According to HSE06, Al on Sn's site next to In on Sn's site in rutile SnO2 (P42/mnm) (charge -1, spin 1/2, about Cs symmetry, nucleus: Al with 6 O at 1.86 to 2.06 Å, part of the defect, 2.06 Å from the atom with the most spin) (remark: the isotropic part lacks core polarization) has a principal ²⁷Al hyperfine value (smallest in size) of -12.3 MHz, a principal ²⁷Al hyperfine value (middle in size) of -15.2 MHz and a principal ²⁷Al hyperfine value (largest in size) of -15.5 MHz. At the HSE06 level, Hf on Al's site next to a vacancy of N in wurtzite AlN (P63mc) (charge +1, spin 1/2, about Cs symmetry, nucleus: Al with 4 N at 1.87 to 1.90 Å, 3.28 Å from the atom with the most spin, mean of 2 alike) (remark: the isotropic part lacks core polarization) shows a principal ²⁷Al hyperfine value (smallest in size) of 9.56 MHz, a principal ²⁷Al hyperfine value (middle in size) of 9.62 MHz and a principal ²⁷Al hyperfine value (largest in size) of 12.3 MHz.